At the GGA-PBEsol level, the (101) surface of epsilon-TiH2 (space group I4/mmm) (5.0 Å film) shows a work function Φ of 4.26 eV.